{"formula": "Mn2 Nb1 O6 Y1", "sg": "No. 9", "xc": "DFT (PBE)", "largest spin moment on one atom [μB]": 4.401}
{"formula": "O8 Pt3 Rh1", "sg": "No. 10", "xc": "vdW-DF2", "largest spin moment on one atom [μB]": 0.400}
{"formula": "high-temperature hexagonal caesium copper trichloride", "xc": "HSE03", "largest spin moment on one atom [μB]": 0.542, "experiment": "CsCuCl3 (hexagonal, P6122): ordered moment = 0.58 μB (for Cu, 4.2 K)"}
{"formula": "Cu2FeGeSe4", "sg": "I-42m", "xc": "HSE06 hybrid DFT", "largest spin moment on one atom [μB]": 3.504}
{"formula": "Li2Fe2B2O7", "sg": "P-31c", "xc": "PBE+U", "largest spin moment on one atom [μB]": 4.200}
{"formula": "Se4 Sn1 V1", "case": "2D sheet, -2% uniaxial strain along a shortest lattice vector", "xc": "DFT-LDA", "remark": "doubtful", "largest spin moment on one atom [μB]": 0.000}
{"formula": "Ge4 Mn1 Pd1", "sg": "No. 140", "xc": "DFT (PBE)", "largest spin moment on one atom [μB]": 2.860}
{"formula": "Ca4 In5 Ni19", "sg": "No. 6", "xc": "DFT (PBE)", "largest spin moment on one atom [μB]": 0.330}
{"formula": "F4 Fe1 Li1", "sg": "No. 141", "case": "at 7.5 GPa", "xc": "r2SCANh", "remark": "not the ground state", "largest spin moment on one atom [μB]": 4.349}
{"formula": "Co1 Cu1 Li2 O3", "sg": "No. 136", "xc": "r2SCAN meta-GGA", "largest spin moment on one atom [μB]": 1.480}
{"formula": "F6 In2 K1 Mo1", "sg": "No. 225", "xc": "PBE0@PBE", "largest spin moment on one atom [μB]": 2.444}
{"formula": "Cr2 La2 O9 Si1", "sg": "No. 12", "xc": "PBE+U", "largest spin moment on one atom [μB]": 2.470}
{"formula": "PtNi2TeO6", "sg": "R3", "case": "-2.4% uniaxial strain along [11-20], other dimensions held", "xc": "DFT (PBE)", "largest spin moment on one atom [μB]": 1.543, "energy relative to the unstrained cell [meV/atom]": 5.196, "uniaxial stress, positive in tension [GPa]": -5.676}
{"formula": "Al1 Cs1 Mn1 O4", "sg": "No. 44", "xc": "PBE+U", "largest spin moment on one atom [μB]": 3.110}
{"formula": "F7 Li3 Mn2", "sg": "No. 15", "xc": "r2SCAN meta-GGA", "largest spin moment on one atom [μB]": 4.610}
{"formula": "Cd1 Cr1 Mn1 O4", "sg": "No. 15", "case": "+5.4% shear strain between [100] and [010]", "xc": "AM05", "largest spin moment on one atom [μB]": 3.579}